Simulation summary

Q: What does RPBE//rev-vdW-DF2 give for Cp adsorbed on Si-terminated HfSi(210) (axes b < c < a) (remark: the same calculation in rev-vdW-DF2 missed its lab check)?
A: The ΔE_f [CH4(g)/H2(g) reference] is 5.88 eV.

Q: What does B3LYP-D4/C-PCM give for the first intermediate in the aqueous cleavage of the Sn-N bond of SnF3-NHSn(OH)3 (a cluster model of the oxidised surface of a nitride of Sn) by HF2⁻ (3 further explicit waters, etchant at 1 mol/L, a path on which the metal first binds the new group; at this point: with the bond whole and a new group other than water on the metal)?
A: The Sn–N(leaving group) distance is 2.185 angstrom, the new Sn–O bond length is 2.057 angstrom and the angle of the new bond relative to the bond to the leaving group is 93 °.

Task: estimate the hybrid DFT (HSE06) result for C on O's site next to Sc on Zr's site in monoclinic ZrO2 (P21/c) (charge 0, spin 1/2, on the O site with 3 Zr at a mean 2.09 Å, about C1 symmetry, nucleus: Zr with 6 O at 2.04 to 2.34 Å and 1 C at 2.41 Å, 2.41 Å from the atom with the most spin) (remark: this charge is never the stable one; the isotropic part is numerically unsure by about 3 MHz; the isotropic part lacks core polarization).
Answer: ⁹¹Zr principal hyperfine coupling constant of smallest magnitude -12.2 MHz, A(⁹¹Zr) principal value (middle in magnitude) -14.2 MHz and A(⁹¹Zr) principal value (largest in magnitude) -24.7 MHz

Task: estimate the CCSD(T)//ωB97X-D3(BJ) result for the gas-phase protolysis WOCl4 + HN(CH3)2 → WO(N(CH3)2)Cl3 + HCl (remark: the same calculation in ωB97M-V missed its lab check on transition metals' reaction enthalpies).
Answer: ΔH_rxn at 298 K -43.9 kJ/mol

Q: What does HSE06-D3(BJ)//r²SCAN+rVV10 give for the etch step (*Ge)2GeBr2 → the surface without it + GeBr2(g) (GeBr2 leaving; once the site has reacted with 1 HBr) on Ge(111):Br (1 Br per top Ge) (A_cell = 1.25 nm²) (remark: r2SCAN+rVV10 missed its lab check on barriers; includes the relief of any strain from the step before; includes the strain of a crowded layer)?
A: The kinetic barrier is 0.58 eV, the reverse barrier from the adsorbed products is 0.36 eV and the overall energy barrier (largest increase from any state to a subsequent one, including desorption) is 0.93 eV.

Q: What does LAK on r²SCAN geometries give for Sb-doped CdTe (F-43m, 4.5×10²⁰ cm⁻³, 3.12% of Te sites substituted) (periodically arranged neutral impurities, cell dimensions from r2SCAN+rVV10 for the undoped crystal, no spin-orbit interaction) (remark: the same calculation in HSE06 missed its lab check)?
A: The computed band-gap change ΔE_g for jellium hole doping of the pure host to the same carrier concentration is 0.007 eV, the increase in the optical gap ΔE_g,opt (undoped host, equal hole density in jellium) is 0.257 eV, the conductivity effective mass of the undoped host with an equal hole concentration in jellium is 0.622 m0 and the unscreened plasma energy of the pristine host with as many holes and a uniform compensating background charge is 1.00 eV.

Q: What does transition-state theory with Eckart tunneling on r²SCAN-D4//ωB97X-D3(BJ) give for the gas-phase protolysis Ta((CH3)3CN)(N(CH3)2)3 + (CH3)2NNH2 → Ta(CH3N(CH3)NH)((CH3)3CN)(N(CH3)2)2 + HN(CH3)2 (remark: the same calculation in ωB97M-V missed its lab check on rates)?
A: The log₁₀[k_∞(100 °C)/(cm³ molec⁻¹ s⁻¹)] is -18.2, the log₁₀[k_∞(200 °C)/(cm³ molec⁻¹ s⁻¹)] is -17.9, the log₁₀[k_∞(300 °C)/(cm³ molec⁻¹ s⁻¹)] is -17.7 and the log₁₀[k_∞(400 °C)/(cm³ molec⁻¹ s⁻¹)] is -17.5.

Q: What does r²SCAN+rVV10 give for a C atom (bonded to O and 2 Co; one of 2 alike) of intact adsorbed Co2(CO)8 on clean Cu(111) (areal coverage of 1.14 per square nanometer) (remark: at best metastable, as a reacted form is lower)?
A: The length of the C–O bond is 1.17 angstrom, the d_min(C–Co) is 1.93 angstrom, the length of the longest carbon–cobalt bond is 1.98 angstrom and the vertical offset Δz from the highest non-H atom of the pre-adsorption surface is 2.6 angstrom.

Q: What does r²SCAN+rVV10 give for the etch step (*N)SiF3 + CHF3(g) → *N(CHF2) + SiF4(g) (CHF3 breaking the last Si-N back bond; once the site has reacted with 2 HF) on amorphous Si3N4 terminated with 4.3 F atoms and 4.3 NH groups per nm² (initial d(Si-F) = 1.57, 1.58, 1.58 Å and d(Si-N) = 1.67 Å at the reacting Si, 1.67 Å bond broken, cell area 1.16 nm²) (remark: its edge-sharing tetrahedra may be unusually reactive; one patch of a glass that a learned potential made; one site of one small amorphous model; the surface is metastable, as it has a lower form)?
A: The E_HOMO of the reacted slab (E_vac = 0, any gas product removed) is -5.98 eV, the slab LUMO energy vs. vacuum after reaction, with any gas-phase product removed is -1.74 eV and the change in supercell dipole along the outward surface normal, from the pre-reaction surface to the post-reaction surface free of gaseous products is 0.13 e Å.

Task: estimate the DFT (r2SCAN) result for interstitial H near the interface of SiO2 on relaxed Si0.75Ge0.25(001) (Si0.75Ge0.25 side of interface 1, 0.2 Å in, coordinated by 2 Si when charged +1 and by 1 Si when charged -1) (remark: one site in one model; a metastable level in HSE06; its depth differs with its charge; the same calculation in HSE06 missed its lab check).
Answer: thermodynamic charge-state transition energy (0/-1) from the valence band top of Si0.75Ge0.25 0.33 eV

Q: What does r²SCAN ΔSCF on r²SCAN+rVV10 geometries give for a C atom (bonded to 3 H and C; one of 2 alike) of intact adsorbed acetylacetone (enol) on bare Pd(111) (coverage 0.95 per nm²) (remark: not checked against measurements)?
A: The core-level C 1s binding-energy shift (relative to C bonded to 3 H and C in gaseous Hacac, a mean over 2 such atoms, after adding the adsorbate-free surface's work function) is -1.45 eV, the initial-state part of the C 1s shift (relative to C bonded to 3 H and C in gaseous Hacac, a mean over 2 such atoms, after adding the adsorbate-free surface's work function) is 0.89 eV and the final-state (screening) part of the C 1s shift (relative to C bonded to 3 H and C in gaseous Hacac, a mean over 2 such atoms, after adding the adsorbate-free surface's work function) is -2.34 eV.

Task: estimate the RPBE result for Al_5 cluster on the clean TaC(100) surface (unreacted on the surface) (remark: the same calculation in r2SCAN+rVV10 missed its lab check; a larger cell may hold a lower, longer shape).
Answer: relative energy of the upright or heaped isomer with respect to the flat-lying isomer -0.13 eV

Task: estimate the rev-vdW-DF2 result for an ordered monolayer of the thiol C10H5F17S (R-SH → RS* + ½ H2, R = 1H,1H,2H,2H-perfluorodecyl) on clean Ni(111) (3.21 molecules per square nanometre, with 1 in the computational cell).
Answer: total number of gauche linkages in the tails 0 per cell, number of adsorbate–surface bonds averaged over the molecules 3 per molecule and mean bond length between adsorbate S and surface Ni 2.31 angstrom

Task: estimate the r²SCAN ΔSCF result for the O atom (of those within 4 Å) whose 1s level changes most at an O vacancy holding one H (charge -1; with two electrons trapped on metals) in a-InGaZnO4 (cooling rate 270 K/ps) (remark: not checked against measurements; a learned potential made the glass; without the cell's charged background, about 0.2 eV higher per unit of positive charge; most sites may ionize in a larger cell; some sites aren't minima in HSE06; some sites include a lasting rearrangement of the glass; most sites are probably less stable than at charge +1).
Answer: O 1s BE shift vs. the defect-free film's O mean (average of 26 sites) -0.28 eV, shift in O 1s core-electron binding energy (ΔCEBE) from the O average of the film without defects, minimum of 26 sites -1.50 eV, E_b(O 1s, highest of 26 sites) − E_b(O 1s, defect-free film mean) 0.81 eV, ΔE_B(O 1s) averaged over the 3 sites with a first coordination shell of 1 Ga and 2 Zn, measured from the mean O value in the film without defects 0.02 eV and ΔE_B(O 1s) averaged over the 4 sites with a first coordination shell of 1 In and 2 Ga, measured from the mean O value in the film without defects -0.04 eV

Task: estimate the DD-r²SCAN result for S_O in hexagonal germanium dioxide (ground-state structure at each charge state q) (remark: not checked against measurements).
Answer: minimum principal component of the elastic dipole tensor for q = 0 (positive = expansive) 2.2 eV, middle principal value of the elastic dipole tensor P_ij at q = 0 (positive = expands the crystal) 3.6 eV and largest principal value of the elastic dipole tensor in charge state 0 (positive for lattice expansion) 8.0 eV

Task: estimate the r²SCAN+rVV10 result for the nonpolar orthorhombic Pbcn polymorph of HfO2 at cation fractions of 9.38% Al and 9.38% V (no applied stress, one SQS realization with cell contents Hf26Al3V3O64) (remark: not checked against measurements).
Answer: computed bandgap energy (counting any defect levels) 2.25 eV

Task: estimate the harmonic transition-state theory on rev-vdW-DF2 result for the surface reaction SiHCl3(ad) → SiCl3(ad) + H(ad) on the Si termination of tetragonal WSi2(112) in the presence of preadsorbed Si (14.5 atoms per nm²) (slab cell with a surface area of 1.24 nm²) (remark: this method missed its lab check on clean surfaces' barriers; the search may have missed a lower arrangement of the layer).
Answer: common logarithm of the reaction probability per molecule striking the surface from the gas at 300 °C -4.2

Task: estimate the PBE0-D3(BJ)//ωB97X-D3(BJ) result for the protolytic elimination of CH4 from BF2CH3 + HF to form BF3 in the gas phase.
Answer: ΔH_rxn at 298 K -120.8 kJ/mol

Task: estimate the ωB97M-V/SMD//B3LYP-D4 with 12 explicit outer waters result for the ligand exchange reaction [Hf(C2H3O2)(OH)(H2O)4]²⁺ + C2H4O2 → [Hf(C2H3O2)2(H2O)4]²⁺ + H2O in water (ligand, in any protonation state: acetate) (remark: not checked against measurements, and ωB97M-V/SMD's mean absolute error on binding constants is 2.5 log units).
Answer: log10 equilibrium constant (25 °C) 4.4 and standard-state reaction Gibbs free energy (25 °C) -25.0 kJ/mol

Task: estimate the hybrid DFT (HSE06) result for the (F_C–Ti_Si) defect complex in 4H-silicon carbide (P6_3mc) (4H polytype, charge 0, spin 1/2, on the hexagonal site of Si and the quasi-cubic site of C, about Cs symmetry, nucleus: Si with 3 C at 1.86 to 1.93 Å, 2.88 Å from the atom with the most spin, mean of 2 alike) (remark: the isotropic part lacks core polarization).
Answer: isotropic ²⁹Si hyperfine parameter A_iso -59.3 MHz and axial spin-dipolar term b of the ²⁹Si A-tensor (A∥ = a_iso + 2b) -11.4 MHz

Q: What does DFT (r2SCAN) give for the 9 non-hydroxyl O atoms (those within 4 Å of the defect) at interstitial H (charge +1; as a hydroxyl; nearest metals Zn at 2.3 Å, Zn at 2.5 Å, In at 2.6 Å, In at 2.9 Å and Zn at 2.9 Å) in amorphous In-Zn oxide (In:Zn = 1:3) (remark: not checked against measurements; a learned potential made the glass; includes a lasting rearrangement of the glass; without the cell's charged background, about 0.2 eV higher per unit of positive charge)?
A: The mean initial-state ΔE_B(O 1s) relative to the same atoms with no defect is 0.08 eV.

Q: What does rev-vdW-DF2//r²SCAN+rVV10 give for a neutral Sc atom on In's site in InN(0001)-(2×2)-In_ad, clean surface (in-plane supercell area 1.30 nm²) (remark: r2SCAN+rVV10 missed its lab check)?
A: The segregation energy from layer 5 to the adatom position, negative if favorable is 3.41 eV, the segregation energy from the fifth atomic layer to a top-layer site that bears an adatom (negative if favourable) is 0.41 eV, the E_seg from atomic layer 5 to a 3-fold surface-layer site (negative if favourable) is 0.27 eV and the third-atomic-layer segregation energy referenced to the fifth atomic layer (negative if exothermic) is -0.20 eV.

Task: estimate the DFT (r2SCAN) result for an added chlorine atom in amorphous W4N (in one cell, at the most stable site, with nearby atoms W 2.38, W 2.38, W 2.55, W 2.57, N 2.64, N 2.68, N 2.69, N 2.70 Å away) (remark: a learned potential made the glass).
Answer: atoms-in-molecules (AIM) net charge on the Cl atom -0.68 e, estimated partial volume per Cl atom 7.9 Å³ and largest single-atom displacement in the host matrix (species: N) 1.47 angstrom

Task: estimate the r²SCAN+rVV10//rev-vdW-DF2 result for N2O* → NO* + N* on Mo(110) precovered with 4.5 N(CH3)2/nm² (slab cell with a surface area of 1.12 nm²) (remark: not checked against measurements; an adsorbed state may be short-lived; it may split as it lands; the layer rearranges into a higher form than its reference, and a lower one may exist).
Answer: ΔE_r (each adsorbed species calculated separately) -2.50 eV